First-principles data

Crystal & Case & Method & Remark & Wavefunction weight on layer 5 from the bottom at the conduction band edge Ec [%] & Wavefunction weight on layer 6 from the bottom at the conduction band edge Ec [%] \\
\hline
a 6-layer stack of WS2 in AbA CaC AbA BcB AbA BcB stacking & sites lettered from the bottom, anions in capitals & rev-vdW-DF2 with spin-orbit coupling & not checked against measurements & 8 & 2 \\